First-principles data

SnGe₃SSe₃ (space group Pm, monoclinic) (at 1 GPa) was studied in GW (G0W0@PBE), where its theoretical band gap equals 0.79 eV.
Within PBEsol, InGaTeSe (space group Ima2, orthorhombic) is found to have a theoretical band gap of 0.00 eV.
Within vdW-DF-cx, BP (space group P6₃/mmc, hexagonal) (+0.5% uniaxial strain along [1-100]) is found to have a theoretical band gap of 0.00 eV. Experiment gives unstrained BP (F-43m) a band gap of 2.0 eV (298 K).
An atomically thin sheet of ZrSSe was studied in HSEsol, where its theoretical band gap equals 1.30 eV.
Within AM05, HfTi₅N₆ (space group C2/m, monoclinic) is found to have a theoretical band gap of 0.00 eV.
Within HSE06@PBE, SrSnHfZrO₆ (space group R3m, rhombohedral) is found to have a theoretical band gap of 4.54 eV.
Within r2SCAN, bcc In (started as I4/mmm) is found to have a theoretical band gap of 0.00 eV. When In (phase not stated) is measured, the band gap is 0 eV (a metal, no gap).
Na₂SnPbI₆ (space group P4/mmm, tetragonal) was studied in GW (G0W0@PBE), where its theoretical band gap equals 0.99 eV.